DFT results

We ran r2SCAN meta-GGA on an O atom (bonded to 1 In, 1 Ga and 2 Zn; 3.10 Å from the defect) at interstitial H (charge +1; as a hydroxyl; nearest metals Zn at 2.3 Å, In at 2.5 Å, Zn at 2.8 Å, In at 2.9 Å and Zn at 3.1 Å) in amorphous InGaZnO4 quenched at 270 K/ps (remark: not checked against measurements; a learned potential made the glass; without the cell's charged background, about 0.2 eV higher per unit of positive charge; with the core hole its sign may differ) and found that its initial-state O 1s core-level binding energy shift relative to the O average in the defect-free film is 0.19 eV and its O 1s BE shift (initial state only, same atom, defective minus pristine) is 0.03 eV.